First-principles data

LAK on r2SCAN geometries predicts that an In atom (bonded to 5 O at 2.03 to 2.19 Å) in a-In–Ga–Zn–O with cation ratio In:Ga:Zn = 10:1:1 (defect-free, quenched sample 3) (remark: such values missed their lab check, which had only other elements; a learned potential made the glass) has a C_Q(¹¹⁵In) of 267 MHz.

HSE06//r2SCAN+rVV10 gives the reaction O(g) → O(surface) on initially bare Ge(100), with buckled dimers (p(2×2)), after adsorbing 6.3 O per nm² (1.28 nm² cell) (remark: r2SCAN+rVV10 missed its lab check on metals; a rebuilt layer, which a real surface needn't reach) an avg. reaction energy, zero to current coverage of -5.31 eV.

optB88-vdW//rev-vdW-DF2 predicts that CH3CH(CH3)CH3 adsorbed on Al/Co-terminated CoAl(110) (remark: the same calculation in rev-vdW-DF2 missed its lab check) has an energy of adsorption (negative = exothermic) of -0.54 eV and an energy of formation from CH4(g) and H2(g) of 1.36 eV.

RPBE//rev-vdW-DF2 gives the step from cyclo[CCHCH(O)CHCHCH]* and O* (initial state) to cyclo[CCCH(O)CHCHCH]* and OH* (final state) on the Ru(10-15) facet an activation energy relative to the separately adsorbed reactants of 1.44 eV.

DFT (r2SCAN) predicts that C (space group Fd-3m) (in shear on (111) along [1-10], other stresses relaxed) has a stored elastic energy under 21% shear deformation of 380.2 meV/atom, a stored elastic energy under 24.5% shear deformation of 503.3 meV/atom, a stored elastic energy under 28% shear deformation of 635.7 meV/atom, a stored elastic energy under 29% shear deformation of 675.7 meV/atom, a stored elastic energy under 29.8% shear deformation of 705.4 meV/atom and a stored elastic energy under 30.6% shear deformation of 740.5 meV/atom.

r2SCAN+rVV10//rev-vdW-DF2 gives the reaction AlH3(N(CH3)3)* → AlH3* + N(CH3)3* on Al-terminated θ-CuAl2(001) precovered with 1.1 acac per nm² (1.83 nm² cell, acac: acetylacetonate) (remark: the same calculation in rev-vdW-DF2 missed its lab check on clean surfaces' barriers; only an estimate, as no saddle converged; the clean surface's cell may differ in width) an ETS(covered) − ETS(clean), both relative to the gas phase of 0.31 eV.

transition-state theory on optB88-vdW//r2SCAN+rVV10 predicts that pyrrole adsorbed on a-Si3N4 surface bearing 4.3 NH2 groups and 4.3 NH groups per nm² (1.16 nm² cell, gas at 10 Pa) (remark: not checked against measurements; one patch of a glass that a learned potential made; the slab has a lower form) has a log10 of the fractional coverage of physisorbed or chemisorbed intact molecules in equilibrium with the gas at 250 °C, not counting reactions of -4.9.

rev-vdW-DF2//r2SCAN+rVV10 gives the reaction O-H* + Ru(cymene)(chd) → O-Ru(chd)(cymene·H)* (Ru(cymene)(chd) = (1,3-cyclohexadiene)(p-cymene)ruthenium) on a-WO3 with 4.1 OH/nm² (W native oxide model) (1.46 nm² cell) (remark: r2SCAN+rVV10 missed its lab check on barriers; a lower path may exist; one patch of a glass that a learned potential made) a ΔETS (vs. separated reactants) of 0.84 eV.

rev-vdW-DF2 gives the reaction SiN(C(CH3)(NCH(CH3)2))(CH(CH3)2)* → iPr-amd* + Si* on Si-terminated NiSi2(111) (iPr-amd: N,N'-diisopropylacetamidinate) (remark: not checked against measurements) a reaction energy relative to isolated adsorbed species, without coadsorbate interactions of -0.28 eV.

RPBE//rev-vdW-DF2 predicts that Al(CH3)2Cl* + TaBr5* -> Al(CH3)2BrCl* + TaBr4* on Al-terminated Al3Ta (110) (remark: this method puts whole depositions too far uphill) has a reaction energy relative to isolated adsorbed species, without coadsorbate interactions of -1.10 eV.

optB88-vdW//rev-vdW-DF2 predicts that the step from cyclo[C(CHCH3)CHCHCHCHCH]* and O* (initial state) to cyclo[C(CHCH2)CHCHCHCHCH]* and OH* (final state) on the Mo(111) facet (remark: not checked against measurements) has a reaction energy relative to isolated adsorbed species, without coadsorbate interactions of 0.37 eV.

B2GP-PLYP-D3(BJ)//ωB97X-D3(BJ) gives the gas-phase dissociative ionization e⁻ + Ta(O)H → TaH + O⁺ + 2 e⁻ (remark: not checked against measurements; includes a large, rough spin-orbit shift; a ground state's spin is unsure) a thermodynamic threshold (T = 0 K) of 21.82 eV.

HSE06 ΔSCF on r2SCAN+rVV10 geometries gives an Al atom (in AlCl2; bonded to 2 Cl, and to 2 F of the surface) of reacted AlCl3 (split into AlCl2 (on Al and F) and Cl (on Al)) on AlN(0001), with three F for every four top Al atoms (coverage 1.00 per nm²) (remark: not checked against measurements; the slab has an unscreened polarization field; other products may be lower) an EB(Al 2p3/2) − EB(Al 2p3/2 of Al bonded to 3 Cl in gas-phase AlCl3) of -0.05 eV.

DFT (r2SCAN) predicts that P42/nmc Hf0.5Zr0.5O2 containing 12.5 cation% Y, 6.25 cation% Ce and compensating vacancies on 3.12% of O sites (stress-free, one quasi-random Hf13Zr13Y4Ce2O62 cell) (remark: not checked against measurements; the tetragonal cell is distorted, and is tetragonal only on average; nearer to cubic than to tetragonal) has an average ion-clamped dielectric constant ε∞ of 4.91.

ωB97M-V/C-PCM//B3LYP-D4 predicts that Ge-O bond breaking by H2O2(aq), without O-O scission, in GeO2 modeled as a GeCl3-OGeH3 cluster (3 further explicit waters, etchant at 1 mol/L, associative path) (remark: this method missed its lab check; in ωB97M-V/SMD it lies below a neighboring minimum, so is no barrier from that side) has a ΔG(TS5) vs. separated reactants (H transfer, 25 °C) of 51.4 kJ mol⁻¹ and a Gibbs energy of the sixth transition state relative to the separated reactants (H transfer, 25 °C) of 54.8 kJ/mol.

PBEsol on r2SCAN+rVV10 geometries gives an unsupported (100) nanosheet comprising 6 cationic layers of m-Hf0.5Zr0.5O2 (P21/c) (Hf and Zr in alternate planes, with 1 H2O taken up on each face per 27 Å² cell) (remark: not checked against measurements; sensitive to the arrangement of H) an absolute value of the vacuum-level discontinuity across the film of 0.01 eV.

DFT-PBEsol gives a stack of amorphous SiO2 between Pt(111) electrodes (interface 1) (remark: one small model of the interface; the same calculation in HSE06 failed its lab check) an oxide conduction band minimum relative to the Fermi level of 3.14 eV.

HSE06 on r2SCAN geometries predicts that an In atom (bonded to 5 O; to 6 O without the defect; 2.58 Å from the defect) at an O vacancy holding two H (charge +2; as one H on metal and a hydroxyl; the missing O was bonded to 4 In; nearest metals In at 2.1 Å, In at 2.5 Å, In at 2.8 Å, In at 2.9 Å and In at 3.5 Å) in In2O3 in the amorphous state (remark: such values missed their lab check, which had only other elements; a learned potential made the glass) has a C_Q(¹¹⁵In) of 123 MHz.

transition-state theory on r2SCAN+rVV10 predicts that the reaction [C5H7O2]* + Ru(tmm)(CO)3 → [C5H7O2]Ru(tmm)(CO)2* + CO (Ru(tmm)(CO)3 = tricarbonyl(trimethylenemethane)ruthenium) at a full inhibitor layer of acetylacetone (enol) (bound by Hacac + OH* → C5H7O2* + H2O; 3.0 per nm²) on hydroxylated (-111) surface of monoclinic ZrO2, with 4.5 bridging OH groups per nm² (1.33 nm² cell, gas at 10 Pa) (remark: not checked against measurements; from a constrained structure, not a true saddle; with estimated vibrations) has a lg(A/s⁻¹) for the forward reaction of the adsorbed reactant, T = 250 °C of 13.2 and a lg(k/s⁻¹) for the reaction starting from the adsorbed state, 250 °C of -34.7.

r2SCAN-D4//ωB97X-D3(BJ) predicts that the gas-phase reaction Al(CH3CH(CH3)O)(CH3)2 + Si(NH2)(OSiH3)3 → Al(NHSi(OSiH3)3)(CH3CH(CH3)O)(CH3) + CH4 (second reactant: a molecular model of an amino group on oxide; surface modeled: silicon oxynitride) (remark: not checked against measurements) has an activation enthalpy at 298 K relative to the separated reactants on the singlet surface of -22.7 kJ mol⁻¹.

r2SCAN+rVV10 gives the reaction Ru(EtCp)(NC4H4) → Ru(NC4H4)* + EtCp* (Ru(EtCp)(NC4H4) = (ethylcyclopentadienyl)(pyrrolyl)ruthenium) on clean Cu(111) (0.88 nm² cell) (remark: not checked against measurements) a final-state energy with products adsorbed, relative to reactants at infinite separation of -0.57 eV.

DFT (r2SCAN) predicts that Zn_i in alpha-Al2O3 (space group R-3c) has a Q_Bader(Zn), q = +2 of 1.26 e, a Q_Bader(Zn), q = 0 of 0.07 e and a Q_Bader(Zn), q = -2 of -1.20 e.

DD-r2SCAN + one-dimensional multiphonon theory with HSE06 coupling predicts that Rh on Zn's site in wurtzite ZnO (space group P63mc) (net spin 2 μB at charge +1 and 3 μB at charge 0) (remark: a lower electronic state was found; one vibration describes it poorly; other routes probably dominate; such values missed their lab check badly, and real capture can be far faster) has a σn (direct multiphonon, 300 K, q = +1) of 8.8e-15 cm².

transition-state theory on optB88-vdW//r2SCAN+rVV10 gives the reaction O-H* + Ru(acac)3 → O-Ru(acac)2* + Hacac (Ru(acac)3 = tris(acetylacetonato)ruthenium) at a full inhibitor layer of acetic acid (bound by AcOH + OH* → C2H3O2* + H2O; 3.4 per nm²), less one molecule per cell, on amorphous SiO2 with 4.1 OH per nm² (1.45 nm² cell, gas at 10 Pa) (remark: not checked against measurements; from a constrained structure, not a true saddle; one patch of a glass that a learned potential made; the slab has a lower form; the top may be a constrained point on the way into the layer; with estimated vibrations) a log10 of the rate constant of the reverse reaction in s⁻¹ at 250 °C of 4.4 and a log10 of the reactive uptake coefficient at 250 °C of -11.2.

PBEsol ΔSCF on r2SCAN+rVV10 geometries gives a C atom (bonded to 2 H, N and C; one of 2 alike) of intact adsorbed SiH3(NEt2) on uncovered (111) face of CoSi2 with a terminal silicon–cobalt–silicon trilayer (coverage 0.91 per nm²) (remark: not checked against measurements; at best metastable, as a reacted form is lower) a core-level C 1s binding-energy shift (relative to C bonded to 2 H, N and C in gaseous SiH3(NEt2), after adding the adsorbate-free surface's work function) of -0.52 eV.

r2SCAN+rVV10 predicts that a parallel bilayer of PtSe2 in AbC BcA stacking (sites lettered from the bottom, anions in capitals) (remark: not checked against measurements) has a calculated bandgap energy of 0.97 eV.

r2SCAN+rVV10 predicts that wz-AlN with B on 25% of all cation sites, ordered into alternate cation layers along c (stress-free, Al36B12N48 cell, lowest unconstrained path found for polarization reversal in 48 formula units) has a transition-state cell volume normalised by the number of cation sites of 19.46 Å³, a c/a (TS) of 1.595 and a calculated bandgap energy (at the transition state) of 3.52 eV.

ωB97M-V//ωB97X-D3(BJ) predicts that the gas-phase dissociation SiHMeCl2⁻ → SiHCl2 + CH3⁻ (remark: not checked against measurements; the ion is at best metastable) has a dissociation energy (T = 0 K) of 3.96 eV.

B3LYP-D4/C-PCM with no outer waters predicts that aqueous-phase [CaCl(H2O)6]+ (pentagonal bipyramidal, singlet) has a bond distance d(O–H) for the H with the most positive atomic charge of 0.970 Å, a ZPE correction of 374.4 kJ mol⁻¹ and a coordination number of calcium of 7.

DFT (r2SCAN) predicts that a Ga atom (bonded to 5 O and 1 H; to 5 O without the defect; 1.86 Å from the defect) at interstitial H (charge -1; as H on metal; nearest metals Zn at 1.7 Å, Ga at 1.9 Å, In at 3.0 Å, In at 3.3 Å and Zn at 3.4 Å) in InGaZnO4 in the amorphous state (remark: such values missed their lab check; a learned potential made the glass; usually not the lowest form at this charge) has a C_Q(⁷¹Ga) of 16.8 MHz and a quadrupolar asymmetry parameter ηQ of 0.84.

r2SCAN+rVV10 gives the reaction AsH3 → AsH2* + H* (opening one of the surface's Si-Si bonds) on H-terminated Si(110) (one H per top-layer Si atom) (1.25 nm² cell) (remark: not checked against measurements) a final-state energy with products adsorbed, relative to reactants at infinite separation of 0.12 eV.

r2SCAN with HSE06 band edges predicts that interstitial Ta in FeSi-type RuSi (space group P213) (remark: a lower state may be missing; the guest may have taken a host atom's site; a further charge may be stable; this method missed its lab check) has a q_max (stable charge states) of 3 e and a lowest stable charge state of 0.00 e.